* monoclinic SnNiY2Se6 (No. 5): r²SCAN+rVV10 magnetic moment per atom 0.02 Bohr magnetons per atom